DFT results

compound & symmetry & method & result \\
\hline
Br$_2$CuSe$_6$ & P$\bar{1}$ & r²SCAN+rVV10 & minimum Se–Se interatomic distance 2.34 Å; closest Cu–Se contact distance 2.43 Å; closest Cu–Br contact distance 2.44 Å \\
AsPdSe$_4$ & P2/m & r²SCAN+rVV10 & bare Drude plasma energy 2.68 eV; smallest eigenvalue of the unscreened plasma frequency tensor 2.49 eV; energy of the lowest-lying plasmon 19.87 eV; solar absorptance of an opaque sample 54 %; daylight transmittance of a 10 nm film 24 %; width of the hyperbolic region 0.00 eV \\